DFT results

DFT (PBEsol) predicts that gallium substituting for mercury in B2 CaHg (1 out of 16) has a substitutional energy of 0.3 eV. r2SCAN+SOC gives barium substituting for strontium (8-fold site) in P₄PdSr₃ [No. 71] (1 out of 12) a substitutional energy of 0.0 eV. r2SCAN+D3(BJ) predicts that tantalum substituting for scandium (site 2 of 3) in LaSc₃Zn₄ [No. 123] (1 out of 12) has a substitutional energy of 2.0 eV. r2SCAN meta-GGA predicts that Li substituting for Ni in Ni2In3 [P-3m1] (1 in 12) has a substitutional energy of 0.0 eV. WC predicts that bromine substituting for sulfur (next to 4 Cd) in ordered Cd₀.₈Zn₀.₂S [No. 82] (1 out of 15) (remark: doubtful: it includes the strain energy of another functional's geometry) has a substitutional energy of 0.8 eV. DFT (PBEsol) predicts that sulfur substituting for selenium (site 1 of 3) in ordered CdSe₀.₇₅Te₀.₂₅ [No. 7] (1 out of 12) has a substitutional energy of -0.1 eV. r2SCAN+D3(BJ) predicts that nitrogen substituting for oxygen in Ba₂InO₆Ru [No. 225] (1 out of 18) (remark: not the ground state; doubtful: it includes the strain energy of another functional's geometry) has a substitutional energy of 4.1 eV. r2SCAN meta-GGA predicts that silicon substituting for germanium in GeHf₂ [No. 140] (1 out of 8) has a substitutional energy of -0.2 eV. DFT-LDA predicts that cobalt substituting for vanadium in D022 vanadium trialuminide [No. 139] (1 out of 9) has a substitutional energy of 0.7 eV. BEEF-vdW predicts that Si substituting for C in Ti4NbC4 [I4/m] (1 in 16) (remark: doubtful: it includes the strain energy of another functional's geometry) has a substitutional energy of 3.1 eV. r2SCAN meta-GGA predicts that oxygen substituting for nitrogen (next to 2 Fe) in Ac₂FeN₃ [No. 71] (1 out of 18) has a substitutional energy of -3.2 eV. HSE06 hybrid DFT predicts that iron substituting for nickel in NiPV [No. 189] (1 out of 9) has a substitutional energy of 1.4 eV. MACE-MPA-0 (machine-learned potential) predicts that gold substituting for palladium in PdScY [No. 62] (1 out of 8) has a substitutional energy of 0.0 eV. r2SCAN meta-GGA predicts that Cl substituting for Te in PdTe2 [P-3m1] (1 in 36) has a substitutional energy of -0.4 eV. DFT (PBEsol) predicts that chromium substituting for tantalum in CGaTa₂ MAX phase (1 out of 16) has a substitutional energy of 1.2 eV. DFT-LDA predicts that indium substituting for silver (site 2 of 2) in Ag₃PSe₄ [No. 31] (1 out of 12) (remark: doubtful: it includes the strain energy of another functional's geometry) has a substitutional energy of 0.1 eV. MS0 gives zinc substituting for magnesium in Ca₃MgSr [No. 221] (1 out of 6) (remark: doubtful: it includes the strain energy of another functional's geometry) a substitutional energy of 0.0 eV. BEEF-vdW gives chlorine substituting for tellurium in CdCu₂S₂SiTe₂ [No. 5] (1 out of 8) (remark: doubtful: it includes the strain energy of another functional's geometry) a substitutional energy of 0.0 eV. SevenNet-l3i5 (machine-learned potential) predicts that H substituting for O (site 1 of 3) in K2S2O5 [P21/m] (1 in 20) has a substitutional energy of 3.5 eV. DFT (PBEsol) gives silver substituting for tin (3-fold site) in Ge₄SeSn₂Te₅ [No. 156] (1 out of 6) a substitutional energy of 0.6 eV. DFT-LDA predicts that Nb substituting for Rh in CsCl-type RhIn [Pm-3m] (1 in 16) (remark: doubtful: it includes the strain energy of another functional's geometry) has a substitutional energy of 1.6 eV. DFT-LDA predicts that titanium substituting for aluminum in 2H delafossite copper aluminum dioxide (1 out of 18) (remark: doubtful: it includes the strain energy of another functional's geometry) has a substitutional energy of 1.6 eV. HSE06 hybrid DFT predicts that rhodium substituting for calcium in dicalcium stannate [No. 55] (1 out of 8) (remark: doubtful: it includes the strain energy of another functional's geometry) has a substitutional energy of 6.3 eV. DFT (PBEsol) predicts that indium substituting for aluminum in Al₂Cu₃Ti [No. 194] (1 out of 12) has a substitutional energy of 0.8 eV.